{"formula": "VI5", "sg": "No. 2", "case": "pressurized to 6 GPa", "xc": "rev-vdW-DF2", "volume [Å³/atom]": 28.6}
{"formula": "Pd2RuV", "sg": "No. 123", "xc": "TM", "volume [Å³/atom]": 13.9}